Simulation summary

zircon-type ThGeO4; DFT-r2SCAN; high-frequency dielectric constant ε∞ (r2SCAN) 3.73
Y4Cu2AuSb8 in I-42m; r2SCAN+rVV10; magnetic moment 0.00 μB/atom
YCu6In6 in Immm; DFT-r2SCAN; magnetic moment 0.00 μB/atom
chalcopyrite MgSnAs2 in I-42d, temperature: 300; DFT-PBEsol; largest eigenvalue of the κl tensor at 300 K (Peierls–Boltzmann equation, DFT-PBEsol) 9.29 W/mK; average κL at 300 K without isotope scattering (PBEsol, phonon BTE) 8.96 W/mK; four-phonon scattering fraction for heat-carrying phonons at 300 K (BTE, PBEsol) 13.4 %; thermal-conductivity-weighted median phonon mean free path Λ50 at 300 K (Boltzmann transport, PBEsol) 212.0 nm; lattice thermal conductivity along the a axis at 300 K from the Boltzmann transport equation with the PBEsol functional 8.60 W/mK; lattice thermal conductivity along the b axis at 300 K from the Boltzmann transport equation with PBEsol 8.60 W/mK
CaCuIn2 in Cmcm, (130) slab; DFT-PBEsol; surface energy 0.83 J/m^2
Ta2S9 in P-1; r2SCAN+rVV10; modulus of rigidity (G) 12 GPa; elastic modulus 30 GPa
Y2Zn3 in Cmcm; DFT-r2SCAN; bulk elastic modulus 69 GPa
SrSnGeO5 in C2/c; r2SCAN with independent particles and HSE06's gap, where absorption reaches 1 per μm (remark: by direct transitions alone, 0.50 eV above the indirect gap); optical absorption edge taken at α = 1 μm⁻¹ 4.86 eV
MgCoNi in Imma, (211) slab; DFT-r2SCAN; surface energy 1.83 J/m^2
SrZn4O5 in P3m1; DFT-r2SCAN; magnetic moment 0.00 μB/atom
Rb3FeO3 in C2/m; r2SCAN, calibrated; ⁵⁷Fe isomer shift 0.24 mm/s
chalcopyrite ZnSiSb2, gap: own, wavelength: 193, period: 100, width: 30, height: 150; Meep, on r2SCAN+rVV10; ER of the wire-grid polarizer (WGP) at 193 nm 13.6 dB; optical transmission through the wire-grid polarizer (WGP) at 193 nm 31 %